Simulation summary

| Crystal | System | Method | Remark | Result |
|---|---|---|---|---|
| amorphous HfO2 with 6.7 OH per nm² | reaction [C5H13O2Si]* + Ru(tmm)(CO)3 → [C5H13O2Si]Ru(tmm)(CO)2* + CO (Ru(tmm)(CO)3 = tricarbonyl(trimethylenemethane)ruthenium) at a full inhibitor layer of trimethoxy(propyl)silane (bound by Si(nPr)(OMe)3 + H* → SiC5H13O2* + CH4O; 2.5 per nm²), less one molecule per cell,, 1.19 nm² cell, gas at 10 Pa | transition-state theory on HSE06-D3(BJ)//r2SCAN+rVV10 | not checked against measurements; an unconfirmed saddle; one patch of a glass that a learned potential made; with estimated vibrations | log10 of the rate constant of the reaction from the adsorbed state in s⁻¹ (250 °C) -5.6 |
| (101)-oriented α-cristobalite SiO₂ with a single-silanol surface concentration of 4.9 × 10¹⁴ cm⁻² | surface O atom (bonded to Si, and to Hf of the adsorbate; level with the adsorbate-free surface's top heavy atom; one of 2 alike) beside the adsorbed product of the step O-H* + O-HfCl3* → (O)2HfCl2* + HCl (earlier: HfCl4 binds at O-H and loses Cl as HCl), surface coverage 0.61 nm⁻² | r2SCAN ΔSCF on r2SCAN+rVV10 geometries | its lab check passed, but had no case like this; the product may have lower forms | core-level O 1s binding energy (from the vacuum level of the adsorbate-free surface, calibrated to one measured line) 537.53 eV; core-level O 1s binding-energy shift (relative to the substrate's own line) -0.44 eV; initial-state part of the O 1s shift (relative to the substrate's own line) 0.12 eV; final-state (screening) part of the O 1s shift (relative to the substrate's own line) -0.56 eV |
| clean Mo(110) | reaction [C5H7O2]* + MoCp2H2 → H* + [C5H7O2]MoH(C5H5)2* (MoCp2H2 = bis(cyclopentadienyl)dihydridomolybdenum) at a full inhibitor layer of acetylacetone (enol) (bound by Hacac → C5H7O2* + ½ H2; 3.3 per nm²), less one molecule per cell,, lateral cell area 1.54 nm², under 10 Pa of gas | transition-state theory on rev-vdW-DF2//r2SCAN+rVV10 | not checked against measurements; from a constrained structure, not a true saddle; with estimated vibrations | log10 of the rate constant of the reaction from the adsorbed state in s⁻¹ (250 °C) -35.2 |
| reaction Al(CH3CH(CH2)CH3)3Cl* + TiCpCl2* → Al(CH3CH(CH2)CH3)2Cl* + Ti(CH3CH(CH2)CH3)CpCl2* on Al-terminated Al3Ti(110) | - | optB88-vdW//rev-vdW-DF2 | this method puts whole depositions too far uphill | reaction energy (each species adsorbed separately) 0.61 eV |
| a-InGaZnO (In:Ga:Zn = 1:1:4) | Zn atom (bonded to 4 O; to 5 O without the defect; 2.30 Å from the defect) at interstitial H (charge +1; as a hydroxyl; nearest metals Zn at 2.3 Å, Ga at 2.5 Å, Zn at 2.5 Å, In at 2.6 Å and Zn at 2.9 Å) | DFT-r2SCAN | not checked against measurements; a learned potential made the glass; includes a lasting rearrangement of the glass; without the cell's charged background, about 0.2 eV higher per unit of positive charge; with the core hole its sign may differ | initial-state Zn 1s binding-energy shift (relative to its element's mean in the defect-free film) 0.28 eV; initial-state Zn 1s binding-energy shift (relative to the same atom without the defect) 0.34 eV |
| single K atom on freestanding 1T-HfSe₂ monolayer with two Se vacancies at nearest sites on opposite faces | adsorption site, 46-atom periodic sheet | r2SCAN+rVV10 | - | highest filled level relative to the vacuum (on the atom's side) -4.08 eV; lowest empty level relative to the vacuum (on the atom's side) -3.98 eV |
| F⁻-induced W–O bond scission in the WO₃ model cluster WO₂(OH)-OWO₂OH in water | 1 M etchant, 3 more waters treated explicitly, bond from the metal to the incoming group forms first | r2SCAN-D4/SMD//B3LYP-D4 | this method missed its lab check; includes the metal's uptake of water; the metal may hold too few waters; forms with a further bridge, which can be much lower, were left out | Gibbs energy of the product complex relative to the separated reactants (25 °C) -54.8 kJ/mol |
| polar o-ZrO₂ with 3.12% of the cations replaced by Ca and 1.56% of the O sites left vacant as compensation | (111)-oriented film at +2% biaxial strain, single Zr₃₁CaO₆₃ special quasirandom structure, lowest unconstrained polarization-switching path found for 32 formula units | DFT (LDA) | not checked against measurements | switching barrier 9.2 meV per formula unit |